Pca21-phase ZrO2 with strontium on 3.12% of its cation sites, 1.56% of its O sites vacant to compensate and a further 3.12% vacant without compensation, zero stress, one Zr31SrO61 special quasirandom structure (SQS)
functional: r2SCAN
remark: not checked against measurements
lattice parameter a: 5.293 Å
b-axis length: 5.076 Å
cell parameter c: 5.108 Å

perovskite SrZrO3 with 2 K for Sr and 1 O vacancy in 8 formula units, lowest arrangement found, stress-free, space group Pm, pseudocubic axes a ≤ b ≤ c
functional: LDA
remark: not checked against measurements
lattice parameter a: 4.065 Å
cell length b: 4.067 Å
unit-cell edge length c: 4.069 Å
V/Z: 67.26 Å^3
average bond angle at the anions bridging octahedra: 158.8 degrees
max. cell-angle deviation from 90°: 0.2 degrees

polar orthorhombic (Pca21) HfO2 with Ca on 3.12% of the cation sites, compensating vacancies on 1.56% of the O sites and uncompensated vacancies on 1.56% of the O sites, stress-free, one quasi-random Hf31CaO62 cell
functional: HSE06
remark: not checked against measurements
lattice parameter a: 5.245 Å
b-axis length: 5.034 Å
cell parameter c: 5.075 Å

magnesium-doped zinc blende BeO, 25 at.% on the cation sublattice, zero stress, one Be36Mg12O48 special quasirandom structure (SQS)
functional: r2SCAN
remark: not checked against measurements
lattice parameter a: 3.992 Å

zinc blende AlN with Mg on 8.33% of the cation sites and Ge on 8.33% of the cation sites, stress-free, one quasi-random Al40Mg4Ge4N48 cell
functional: r2SCAN
remark: not checked against measurements
lattice parameter a: 4.400 Å

zinc blende Al0.75Sc0.25N co-doped with 8.33% Zn and 8.33% Zr on the cation sites, zero stress, one Al28Sc12Zr4Zn4N48 special quasirandom structure (SQS)
functional: r2SCAN+rVV10
remark: not checked against measurements
lattice parameter a: 4.558 Å

zinc blende Zn0.67Mg0.33O with Li on 8.33% of the cation sites and compensating vacancies on 4.17% of the O sites, stress-free, one quasi-random Zn28Mg16Li4O46 cell
functional: r2SCAN+rVV10
remark: not checked against measurements
lattice parameter a: 4.549 Å

cation-anion co-doped bulk Al0.67Sc0.33N in the graphite-like hexagonal phase (sheets held planar, Si replacing 4.17% of cations and C replacing 4.17% of anions), zero stress, one Al30Sc16Si2C2N46 special quasirandom structure (SQS)
functional: r2SCAN+rVV10
remark: not checked against measurements
lattice parameter a: 3.419 Å
cell parameter c: 4.313 Å

BeO, layered hexagonal, buckling suppressed by constraint, Zn dopant on 25% of cation sites, zero stress, one Be36Zn12O48 special quasirandom structure (SQS)
functional: r2SCAN+rVV10
remark: not checked against measurements
lattice parameter a: 2.843 Å
cell parameter c: 5.019 Å

wurtzite GaN with Li on 8.33% of the cation sites and Zr on 16.7% of the cation sites, stress-free, one quasi-random Ga36Zr8Li4N48 cell
functional: PBEsol
remark: not checked against measurements
lattice parameter a: 3.268 Å
cell parameter c: 5.183 Å

rutile TiO2 with 2 Mg for Ti and 4 Sb for Ti in 12 formula units, lowest arrangement found, stress-free, space group Pmmn, the ideal rutile cell's axes a ≤ b
functional: PBEsol
remark: not checked against measurements
lattice parameter a: 4.641 Å
cell length b: 4.641 Å
unit-cell edge length c: 3.047 Å
V/Z: 32.81 Å^3
max. cell-angle deviation from 90°: 0.5 degrees

Zn-alloyed rock-salt MgO containing 2 Zn in place of Mg per 16 formula units, one quasi-random cell, stress-free, space group Fmmm, pseudocubic axes a ≤ b ≤ c
functional: PBEsol
remark: not checked against measurements
lattice parameter a: 4.218 Å
cell length b: 4.218 Å
unit-cell edge length c: 4.218 Å
V/Z: 18.76 Å^3

planar-constrained hexagonal h-AlN with 12.5% of the cations replaced by Be and 12.5% by Hf, zero stress, one Al36Be6Hf6N48 special quasirandom structure (SQS)
functional: LDA
remark: not checked against measurements
lattice parameter a: 3.292 Å
cell parameter c: 4.217 Å

Sr/Hf co-doped CaTiO3 perovskite (4 Sr replacing Ca and 4 Hf replacing Ti per 8 f.u.), single stress-free SQS cell, P1, axes apc ≤ bpc ≤ cpc
functional: LDA
remark: not checked against measurements
lattice parameter a: 3.892 Å
cell length b: 3.910 Å
unit-cell edge length c: 3.941 Å
V/Z: 59.96 Å^3

planar-constrained hexagonal h-GaN with 12.5% of the cations replaced by Ca and 12.5% by Sn, zero stress, one Ga36Ca6Sn6N48 special quasirandom structure (SQS)
functional: r2SCAN+rVV10
remark: not checked against measurements
lattice parameter a: 3.441 Å
cell parameter c: 4.701 Å

layered hexagonal (held flat) AlN with Ga on 4.17% of the cation sites and Gd on 4.17% of the cation sites, stress-free, one quasi-random Al44Ga2Gd2N48 cell
functional: r2SCAN
remark: not checked against measurements
lattice parameter a: 3.327 Å
cell parameter c: 4.227 Å